Calculated properties

1. trigonal GeSSe (#156), in the unit cell of HfSSe: r2SCAN+D3(BJ) mean distance to the nearest neighbour 2.541 Å, mean distance from the Ge site to its 6 nearest neighbours 2.545 Å
2. cubic ordered Mg0.25Cd0.75S (#215), -2.4% biaxial strain in (001), no Poisson relaxation: HSE mean distance to the nearest neighbour 2.450 Å, shortest distance from Mg to its first shell of neighbours 2.416 Å, longest distance from Mg to its first shell of neighbours 2.416 Å
3. YFI2 (P63/mmc), +3% biaxial strain in the (11-20) plane, other dimensions held: HSE06+D3 mean distance to the nearest neighbour 2.771 Å, shortest distance from F to its first shell of neighbours 2.354 Å, longest distance from F to its first shell of neighbours 2.454 Å
4. tetragonal ZrPdGe2 (#129), in the unit cell of ZrAuGe2: GGA-PBEsol mean distance to the nearest neighbour 2.696 Å, mean distance from the Pd site to its 8 nearest neighbours 2.670 Å
5. rhombohedral MgAcSiBr (#166), in the unit cell of MgAcGeBr: r2SCAN+D3(BJ) mean distance to the nearest neighbour 2.958 Å, mean distance from the Si site to its 7 nearest neighbours 2.925 Å
6. tetragonal Al2SiSe (#122), in the unit cell of Al2SiTe: r²SCAN mean distance to the nearest neighbour 2.540 Å, mean distance from the Se site to its 4 nearest neighbours 2.667 Å
7. tetragonal ordered GaAs0.6Sb0.4 (#119), in the unit cell of In5As3Sb2: r²SCAN mean distance to the nearest neighbour 2.712 Å, mean distance from the Ga site to its 4 nearest neighbours 2.724 Å
8. hexagonal ZrS2 (#186), in the unit cell of VS2: r2SCAN+rVV10 mean distance to the nearest neighbour 2.472 Å, mean distance from the Zr site to its 6 nearest neighbours 2.474 Å